Computed values

[DFT-r2SCAN] SrSc2O4 (C2/c): elastic constant C46 = 0.6 GPa
[DFT-r2SCAN] Y2PtCu (Pmn21, no. 31): elastic constant C44 = 28.0 GPa, elastic constant C55 = 37.8 GPa, elastic constant C66 = 35.0 GPa
[r2SCAN+rVV10] C10H12CdN4O4 (P-1, no. 2): elastic constant C11 = 34.9 GPa, elastic constant C12 = 9.9 GPa, elastic constant C13 = 12.7 GPa, elastic constant C22 = 13.6 GPa, elastic constant C23 = 11.7 GPa, elastic constant C33 = 84.4 GPa
[DFT-r2SCAN] Li6PS5I (Cc, no. 9): elastic constant C11 = 49.8 GPa, elastic constant C12 = 19.9 GPa, elastic constant C13 = 19.0 GPa, elastic constant C22 = 49.9 GPa, elastic constant C23 = 16.8 GPa, elastic constant C33 = 48.3 GPa